Simulation summary

Ga2S2Te (I4_1md), (001) in-plane biaxial strain of +2.4%; LDA (remark: doubtful); average electron effective mass 0.41 m₀
GaAl2B3N6 (Cm), +3% uniaxial strain along [100], other dimensions held; PBEsol; average electron effective mass 0.57 m₀